First-principles data

According to LAK on r²SCAN geometries, a Zn atom (bonded to 4 O at 1.96 to 2.02 Å) in amorphous In-Zn-O with In:Zn = 1:5 (defect-free, quenched sample 6) (remark: such values missed their lab check; a learned potential made the glass) has a C_Q (e²qQ/h) of ⁶⁷Zn of -12.7 MHz.
According to HSE06 on r²SCAN geometries, a Zn atom (bonded to 5 O; 2.01 Å from the defect) at an O vacancy (charge +2; the missing O was bonded to 2 Ga and 1 Zn; nearest metals Zn at 2.0 Å, Ga at 2.2 Å, Ga at 2.9 Å, Zn at 3.3 Å and Ga at 3.5 Å) in amorphous Ga-Zn-O with Ga:Zn = 1:1 (remark: such values missed their lab check; a learned potential made the glass) has a C_Q (e²qQ/h) of ⁶⁷Zn of -16.1 MHz.
According to r²SCAN with semicore states, a Zn atom (bonded to 4 O at 1.97 to 2.04 Å) in amorphous In-Zn-O with In:Zn = 1:2 (defect-free, quenched sample 5) (remark: such values missed their lab check; a learned potential made the glass) has a C_Q (e²qQ/h) of ⁶⁷Zn of 22.6 MHz.
At the LAK on r²SCAN geometries level, a Zn atom (bonded to 4 O; 1.51 Å from the defect) at an O vacancy (charge +2; the missing O was bonded to 4 Zn; nearest metals Zn at 1.5 Å, Zn at 1.9 Å, Zn at 2.8 Å, Zn at 2.9 Å and Zn at 3.0 Å) in amorphous In-Zn-O with In:Zn = 1:3 (remark: such values missed their lab check; a learned potential made the glass; includes a lasting rearrangement of the glass) shows a C_Q (e²qQ/h) of ⁶⁷Zn of 27.9 MHz.
According to LAK on r²SCAN geometries, a Zn atom (bonded to 4 O; 3.59 Å from the defect) at an O vacancy holding one H (charge -1; as H on metal; the missing O was bonded to 1 Ga and 3 Zn; nearest metals Zn at 1.8 Å, Zn at 1.9 Å, Zn at 1.9 Å, Ga at 2.3 Å and Zn at 3.2 Å) in amorphous Ga-Zn oxide (Ga:Zn = 1:2) (remark: such values missed their lab check; a learned potential made the glass; metals trap two of the electrons, and in HSE06 such forms are almost never as stable as charge +1; the sign means little, as η is near 1) has a C_Q (e²qQ/h) of ⁶⁷Zn of 35.1 MHz.
At the LAK on r²SCAN geometries level, a Zn atom (bonded to 4 O at 1.92 to 2.05 Å) (the higher in coupling of 2 such) in amorphous Ga-Zn-O with Ga:Zn = 1:5 (defect-free, quenched sample 6) (remark: such values missed their lab check; a learned potential made the glass) shows a C_Q (e²qQ/h) of ⁶⁷Zn of 20.2 MHz.
According to LAK on r²SCAN geometries, a Zn atom (bonded to 5 O at 1.95 to 2.41 Å) in non-crystalline In–Ga–Zn oxide with [In]:[Ga]:[Zn] = 2:1:3 (defect-free, quenched sample 4) (remark: such values missed their lab check; a learned potential made the glass) has a C_Q (e²qQ/h) of ⁶⁷Zn of 17.3 MHz.
According to r²SCAN with semicore states, a Zn atom (bonded to 4 O at 1.85 to 2.14 Å) in InGaZnO4 (amorphous, quench rate = 3 K/ps) (defect-free, quenched sample 6) (remark: such values missed their lab check; a learned potential made the glass) has a C_Q (e²qQ/h) of ⁶⁷Zn of 33.4 MHz.
At the HSE06 on r²SCAN geometries level, a Zn atom (neighbours O at 1.89, 2.04 and 2.06 Å; H at 1.66 Å; nearest metal Zn at 2.68 Å; 1.66 Å from the defect) at an O vacancy holding one H (charge +1; as H on metal; the missing O was bonded to 4 Zn; nearest metals Zn at 2.0 Å, Zn at 2.0 Å, Zn at 2.9 Å, Zn at 2.9 Å and Zn at 3.3 Å) in amorphous In-Ga-Zn oxide (In:Ga:Zn = 1:3:6) (remark: such values missed their lab check; a learned potential made the glass; the sign means little, as η is near 1) shows a C_Q (e²qQ/h) of ⁶⁷Zn of 18.4 MHz and an asymmetry parameter η of the electric field gradient tensor of 0.96.
At the LAK on r²SCAN geometries level, a Zn atom (bonded to 4 O; 3.22 Å from the defect) at an O vacancy holding two H (charge +2; as one H on metal and a hydroxyl; the missing O was bonded to 2 Ga and 1 Zn; nearest metals Ga at 1.9 Å, Ga at 2.2 Å, Zn at 2.6 Å, Ga at 3.0 Å and Ga at 3.6 Å) in non-crystalline In–Ga–Zn oxide with [In]:[Ga]:[Zn] = 1:4:1 (remark: such values missed their lab check; a learned potential made the glass; the sign means little, as η is near 1) shows a C_Q (e²qQ/h) of ⁶⁷Zn of 19.3 MHz.
At the DFT (r2SCAN) level, a Zn atom (bonded to 4 O; 3.96 Å from the defect) at an O vacancy holding two H (charge 0; as two H on metals; the missing O was bonded to 2 Ga and 1 Zn; nearest metals Zn at 1.7 Å, Ga at 1.9 Å, Ga at 2.1 Å, Ga at 3.1 Å and Zn at 3.3 Å) in non-crystalline In–Ga–Zn oxide with [In]:[Ga]:[Zn] = 1:2:1 (remark: such values missed their lab check; a learned potential made the glass) shows a C_Q (e²qQ/h) of ⁶⁷Zn of 31.9 MHz and an asymmetry parameter η of the electric field gradient tensor of 0.26.
At the LAK on r²SCAN geometries level, a Zn atom (bonded to 4 O at 1.89 to 2.25 Å) in amorphous Ga-Zn oxide (Ga:Zn = 2:1) (defect-free, quenched sample 7) (remark: such values missed their lab check; a learned potential made the glass) shows a C_Q (e²qQ/h) of ⁶⁷Zn of 42.3 MHz.
According to HSE06 on r²SCAN geometries, a Zn atom (bonded to 4 O; 2.94 Å from the defect) at an O vacancy (charge +2; the missing O was bonded to 2 In and 2 Zn; nearest metals Zn at 2.4 Å, In at 2.5 Å, Zn at 2.7 Å, In at 2.8 Å and Zn at 2.9 Å) in amorphous In-Zn oxide (In:Zn = 1:1) (remark: such values missed their lab check; a learned potential made the glass; the sign means little, as η is near 1) has a C_Q (e²qQ/h) of ⁶⁷Zn of -23.0 MHz.